With LAK, we obtain for rhombohedral TaNb$_{2}$Au$_{6}$ [R$\bar{3}$m, #166] a theoretical band gap E$_{g}$ of 0.00 eV.